First-principles data

With GFN1-xTB (tight binding), we obtain for W2TiSe6 (P-6m2) (remark: doubtful: it relaxed to a cell whose proportions differ from the given one's by over 8%; without LO-TO splitting) a top optical phonon of 305 cm⁻¹. With PET-OMAD-S (machine-learned potential), we obtain for Hf3NiC (Cmcm) (remark: without LO-TO splitting) a top optical phonon of 569 cm⁻¹. With PET-OMat-S (machine-learned potential), we obtain for HfIr7 (Fm-3m) (remark: without LO-TO splitting) a top optical phonon of 196 cm⁻¹. With PET-MAD-S 1.6 (machine-learned potential), we obtain for Tl2RbAsF6 (Fm-3m) (remark: without LO-TO splitting) a top optical phonon of 441 cm⁻¹. Calculations on Sn6N6TeS2 (P-31m) with PET-MAD-S 1.6 (machine-learned potential) (remark: without LO-TO splitting) yield a top optical phonon of 660 cm⁻¹. With HSE06, we obtain for Ni2AgSb (P4/mmm) (remark: without LO-TO splitting) a top optical phonon of 215 cm⁻¹. Calculations on ZrCdAl2 (P4/mmm) with LDA (remark: without LO-TO splitting) yield a top optical phonon of 309 cm⁻¹. Calculations on BaSrScNbO6 (R3) with MACE-MPA-0 (machine-learned potential) (remark: without LO-TO splitting) yield a top optical phonon of 766 cm⁻¹. With MACE-MPA-0 (machine-learned potential), we obtain for ordered TiV2Mo0.5W0.5C2 (Cm) (remark: without LO-TO splitting) a top optical phonon of 585 cm⁻¹. With MACE-MPA-0 (machine-learned potential), we obtain for In3Sc2P5 (R-3m) (remark: without LO-TO splitting) a top optical phonon of 272 cm⁻¹. Calculations on Zn2GeVP4 (I-4) with SevenNet-0 (machine-learned potential) (remark: without LO-TO splitting) yield a top optical phonon of 382 cm⁻¹. With PET-OMat-S (machine-learned potential), we obtain for LaNiNb2O7Cl (P4/mmm) (remark: without LO-TO splitting) a top optical phonon of 969 cm⁻¹. With SevenNet-0 (machine-learned potential), we obtain for EuTaS4 (C2/c) (remark: without LO-TO splitting) a top optical phonon of 432 cm⁻¹. Calculations on Ti5C3P2 (R-3m) with PET-OMAD-S (machine-learned potential) (remark: without LO-TO splitting) yield a top optical phonon of 637 cm⁻¹. Calculations on Li2SiWO6 (R3) with PBE0+SOC (remark: without LO-TO splitting) yield a top optical phonon of 872 cm⁻¹. Calculations on CrRh4CoAl2 (P4/mmm) with SevenNet-l3i5 (machine-learned potential) (remark: without LO-TO splitting) yield a top optical phonon of 342 cm⁻¹. With MACE-MPA-0 (machine-learned potential), we obtain for Fe5Pt4Ni (Pmmm) (remark: without LO-TO splitting) a top optical phonon of 225 cm⁻¹. Calculations on Ag2Zn2AlGaSe6 (P1) with GGA-PBEsol (remark: without LO-TO splitting) yield a top optical phonon of 372 cm⁻¹. Calculations on Ti3Sb (Cmcm) with PET-OMat-S (machine-learned potential) (remark: without LO-TO splitting) yield a top optical phonon of 268 cm⁻¹. With SevenNet-l3i5 (machine-learned potential), we obtain for Zr4GaSiC2 (P-6m2) (remark: without LO-TO splitting) a top optical phonon of 496 cm⁻¹. With MACE-MPA-0 (machine-learned potential), we obtain for Fe4InGaN2 (P-6m2) (remark: without LO-TO splitting) a top optical phonon of 383 cm⁻¹. Calculations on C24H12B2N4S4 (P-1) with LDA (remark: without LO-TO splitting) yield a top optical phonon of 3162 cm⁻¹. With SevenNet-l3i5 (machine-learned potential), we obtain for Co2Ag3 (R-3m) (remark: without LO-TO splitting) a top optical phonon of 220 cm⁻¹. With SevenNet-l3i5 (machine-learned potential), we obtain for Ba4CuNiF12 (C2/m) (remark: without LO-TO splitting) a top optical phonon of 519 cm⁻¹.